First-principles data

| Compound | Case | Theory | Remark | Activation barrier (from the adsorbed state) [eV] | Transition-state energy (relative to the separated reactants) [eV] | Reverse barrier [eV] | Overall barrier (largest rise from any state to a later one) [eV] |
|---|---|---|---|---|---|---|---|
| (2×1) Si(100) with one chlorine atom chemisorbed on each atom of the surface dimers | etch step (*Ge)(*Si)(*SiCl)SiCl + HCl(g) → (*Si)(*SiCl)SiCl2 + *GeH (HCl breaking the Si-Ge back bond; Ge in place of one of the site's Si neighbours), 1.18 nm² surface cell | r2SCAN+rVV10 | this method missed its lab check on barriers | 1.68 | 1.51 | 1.23 | 1.68 |